Langmuir–Hinshelwood step acac(a) + CH₃OH(a) → Hacac(a) + CH₃O(a) over Rh(100), Hacac: acetylacetone (enol), acac: acetylacetonate | harmonic transition-state theory on r2SCAN+rVV10//rev-vdW-DF2 (remark: the same calculation in rev-vdW-DF2 missed its lab check on barriers; close to its periodic image, so may depend on the cell's size; a lower minimum lies just before the saddle) | log10(k_f/s⁻¹) at 200 °C, per site at unit coverages 12.0 | log10(k_f/s⁻¹) at 300 °C, per site at unit coverages 11.8 | log10(k_f/s⁻¹) at 400 °C, per site at unit coverages 11.6
reaction Ru(cyclo[C(CH2)CHCHCHCH])(MeCp)* → Ru(MeCp)* + cyclo[C(CH2)CHCHCHCH]* on Ru(0001) | harmonic transition-state theory on RPBE//rev-vdW-DF2 (remark: an adsorbate's ring lies on the surface, and has nearly left its metal) | log10 of the rate constant of the forward reaction in s⁻¹ at 200 °C 12.0 | log10 of the rate constant of the forward reaction in s⁻¹ at 300 °C 12.2 | log10 of the rate constant of the forward reaction in s⁻¹ at 400 °C 12.4